Computed values

According to RPBE ΔSCF on r²SCAN+rVV10 geometries, a surface Pt atom (bonded to 9 Pt, and to Cl of the adsorbate; level with the adsorbate-free surface's top heavy atom; one of 5 alike) beside the adsorbed product of the step MoOCl4 → MoOCl3* + Cl* on bare Pt(111) slab (adsorbed at a surface density of 0.94 × 10¹⁴ per cm²) (remark: its lab check passed, but had no case like this; the program warned about the relaxation's electronic state; the product may have lower forms) has a Pt 4f7/2 core-level binding energy relative to E$_F$ (calibrated against one experimental peak) of 70.97 eV and a XPS chemical shift of Pt 4f7/2 from the substrate component of -0.09 eV.